DFT results

Q: What does r2SCAN give for Al substituting for Si at the (114)[1-10] symmetric tilt grain boundary in C11b WSi2 (substituting on the most compressed Si site, one solute atom per 0.82 nm²) (remark: not checked against measurements)?
A: The ΔE_seg from a substitutional site in bulk WSi2 (negative = attractive) is 0.13 eV.

Task: estimate the RPBE result for C substituting for Si at the coincidence interface of tetragonal WSi2(110) with Si-terminated 3C-SiC(111) (one impurity atom per 0.71 nm², near-coincidence match of 4:9 surface cells, in-plane rotation 0.2°, misfit accommodated by straining SiC -1.7% and -2.5%) (remark: not checked against measurements; an idealized interface, with no sites tried inside the SiC; a lower, rearranged form isn't counted).
Answer: impurity segregation energy at the most favourable site with respect to a substitutional lattice site in bulk WSi2 (negative = exothermic) -1.41 eV